Computed values

## wurtzite GaN (P63mc), vacancy of Ga next to a vacancy of N, charge +3, spin 3/2, about Cs symmetry, nucleus: Ga with 4 N at 1.93 to 1.95 Å, 1.94 Å from the atom with the most spin, mean of 2 alike
PBEsol on HSE06 geometries results
remark: a state with opposed spins is lower; the ground state is unsure; the isotropic part lacks core polarization
Fermi contact term for ⁶⁹Ga: -28.4 MHz
axial hyperfine coupling constant b of ⁶⁹Ga (with A∥ = a + 2b): -0.59 MHz